First-principles data

Task: estimate the DFT-r2SCAN result for the (011) surface of Sr2InIrO6 (P21/c) (ending in half a plane of In over O).
Answer: outward relaxation of surface In atoms relative to the slab center 0.07 Å

Task: estimate the DFT-r2SCAN result for the intermetallic TaRuRhZn (100) surface (F-43m, no. 216) (outermost layer a half-occupied layer of RuRh, subsurface TaZn).
Answer: outward relaxation of surface Ru atoms relative to the slab center -0.25 Å and outward relaxation of surface Rh atoms relative to the slab center -0.24 Å

Task: estimate the r2SCAN+rVV10 result for the CuIn3P2Te2 (114) surface (P-4m2, no. 115) (outermost layer CuIn3P2Te2, subsurface CuIn3P2Te2).
Answer: outward relaxation of surface P atoms relative to the slab center 0.14 Å and outward relaxation of surface Cu atoms relative to the slab center -0.53 Å

Q: What does DFT-r2SCAN give for the (111) surface of SrS (Pm-3m) (ending in half a plane of Sr over S)?
A: The outward relaxation of surface Sr atoms relative to the slab center is -0.33 Å.

Task: estimate the DFT-r2SCAN result for the rutile CrO2 (110) surface (outermost layer O, subsurface Cr2O2).
Answer: outward relaxation of surface O atoms relative to the slab center 0.00 Å

Task: estimate the DFT-r2SCAN result for the (100) surface of Mg2Si (Pnma) (ending in Mg over Mg and 2 Si).
Answer: outward relaxation of surface Mg atoms relative to the slab center -0.49 Å

Q: What does DFT-r2SCAN give for a (01-12)-oriented surface of barium hafnium tin oxide Ba3HfSn2O9 (P-3m1, no. 164) (outermost layer a half-occupied layer of O, subsurface BaSnO, 2 O and BaHfO)?
A: The outward relaxation of surface O atoms relative to the slab center is 0.39 Å.

Task: estimate the DFT-r2SCAN result for a (210)-oriented surface of niobium platinum silicide NbPtSi (Pnma, no. 62) (outermost layer Si, subsurface Nb).
Answer: outward relaxation of surface Si atoms relative to the slab center -0.03 Å

Task: estimate the r2SCAN+rVV10 result for the C12H10Dy2O16 (100) surface (P-1, no. 2) (outermost layer H, subsurface H, HO (out of DyCHO3), O (out of HO), H (out of HO), O, DyCO2 (out of DyCHO3), H and 2 C).
Answer: outward relaxation of surface H atoms relative to the slab center -0.14 Å

Q: What does r2SCAN+rVV10 give for a (001)-oriented surface of barium palladium antimonide BaPdSb2 (Cmcm, no. 63) (outermost layer BaPdSb2, subsurface BaPdSb2)?
A: The outward relaxation of surface Ba atoms relative to the slab center is -0.06 Å, the outward relaxation of surface Pd atoms relative to the slab center is -0.30 Å and the outward relaxation of surface Sb atoms relative to the slab center is -0.01 Å.

Task: estimate the DFT-r2SCAN result for the monoclinic CaSi2O5 (100) surface (outermost layer O, subsurface O and CaSi2O).
Answer: outward relaxation of surface O atoms relative to the slab center -0.12 Å

Q: What does DFT-r2SCAN give for the (100) surface of MgAl2O4 (Cmcm) (ending in MgAl2O4 over MgAl2O4)?
A: The outward relaxation of surface Mg atoms relative to the slab center is -0.10 Å and the outward relaxation of surface Al atoms relative to the slab center is -0.20 Å.

Task: estimate the DFT-r2SCAN result for a (110)-oriented surface of thallium iron sulfide Tl2Fe3S4 (Ibam, no. 72) (outermost layer Tl, subsurface 2 S).
Answer: outward relaxation of surface Tl atoms relative to the slab center 0.75 Å

Q: What does r2SCAN+U give for the mullite-type Bi2Fe2Ga2O9 (001) surface (outermost layer a half-occupied layer of Bi2O2, subsurface 2 O)?
A: The outward relaxation of surface Bi atoms relative to the slab center is -0.22 Å and the outward relaxation of surface O atoms relative to the slab center is -0.03 Å.

Task: estimate the r2SCAN+rVV10 result for a (011)-oriented surface of anorpiment (As2S3) (outermost layer S, subsurface S, As, As and S).
Answer: outward relaxation of surface S atoms relative to the slab center -0.92 Å

Task: estimate the DFT-r2SCAN result for the intermetallic MgZr2 (10-11) surface (R-3m, no. 166) (outermost layer Zr, subsurface Mg).
Answer: outward relaxation of surface Zr atoms relative to the slab center -0.27 Å

Task: estimate the DFT-r2SCAN result for the (010) surface of TiFeSi (Amm2) (ending in Ti over Si).
Answer: outward relaxation of surface Ti atoms relative to the slab center -0.12 Å

Task: estimate the r2SCAN+rVV10 result for a (10-14)-oriented surface of bismuth gallium chloride Bi5Ga3Cl12 (R-3c, no. 167) (outermost layer Cl, subsurface Ga, Cl, Cl, BiCl, Cl, Cl and Bi).
Answer: outward relaxation of surface Cl atoms relative to the slab center -0.06 Å

Q: What does DFT-r2SCAN give for a (10-1)-oriented surface of copper magnesium oxide CuMg5O6 (C2/m, no. 12) (outermost layer O, subsurface CuMg5O4)?
A: The outward relaxation of surface O atoms relative to the slab center is 0.07 Å.

Task: estimate the DFT-r2SCAN result for the DyRu2SiC (100) surface (Cmcm, no. 63) (outermost layer DyRu2SiC, subsurface DyRu2SiC).
Answer: outward relaxation of surface Dy atoms relative to the slab center -0.30 Å, outward relaxation of surface Ru atoms relative to the slab center -0.02 Å, outward relaxation of surface Si atoms relative to the slab center -0.01 Å and outward relaxation of surface C atoms relative to the slab center 0.02 Å

Task: estimate the DFT-r2SCAN result for a (010)-oriented surface of strontium rhodium platinum boride Sr2Rh4PtB4 (Fmmm, no. 69) (outermost layer a half-occupied layer of Sr2Pt, subsurface 2 B).
Answer: outward relaxation of surface Sr atoms relative to the slab center -0.10 Å and outward relaxation of surface Pt atoms relative to the slab center -0.08 Å

Q: What does DFT-r2SCAN give for the (100) surface of CoPdP (P4/nmm) (ending in CoPdP over CoPdP)?
A: The outward relaxation of surface Co atoms relative to the slab center is -0.05 Å, the outward relaxation of surface Pd atoms relative to the slab center is -0.27 Å and the outward relaxation of surface P atoms relative to the slab center is 0.03 Å.

Task: estimate the DFT-r2SCAN result for a (100)-oriented surface of tantalum oxide Ta12O29 (C2/m, no. 12) (outermost layer a half-occupied layer of O, subsurface Ta, O (out of TaO), a half-occupied layer of O, Ta (out of TaO), O, O, a half-occupied layer of O and Ta).
Answer: outward relaxation of surface O atoms relative to the slab center -0.02 Å

Q: What does DFT-r2SCAN give for a (10-10)-oriented surface of gadolinium zinc aluminum sulfide Gd3ZnAlS7 (P63, no. 173) (outermost layer a half-occupied layer of Zn, subsurface S)?
A: The outward relaxation of surface Zn atoms relative to the slab center is -0.62 Å.